Computed values

Crystal	Symmetry	Case	Method	Phonon frequency at which cumulative κ_lat reaches 50% of the total [cm^-1]	Phonon frequency at which cumulative κ_lat reaches 90% of the total [cm^-1]
monoclinic ZnCu2SiTe3S	Cm	at 600 K	r²SCAN	35	64